amorphous SiO2 with 4.1 OH per nm², reaction [C4H10O2Si]H* + RuO4 → [C4H10O2Si]ORuO2(OH)* at a full inhibitor layer of butyltrihydroxysilane (bound by Si(nBu)(OH)3 + H* → SiC4H11O2* + H2O; 2.8 per nm²), 1.45 nm² cell, gas at 10 Pa / transition-state theory on rev-vdW-DF2//r²SCAN+rVV10 (remark: not checked against measurements; one patch of a glass that a learned potential made; the slab has a lower form; with estimated vibrations) / Arrhenius activation energy at 250 °C, relative to the adsorbed state 0.98 eV / lg(k/s⁻¹) for the reaction starting from the adsorbed state, 250 °C 2.8 / log k$_b$ (base 10, backward reaction, s⁻¹) at 250 °C 1.2 / log10 of the site-normalized forward reaction rate in s⁻¹ at 250 °C, treating the reaction as irreversible -6.3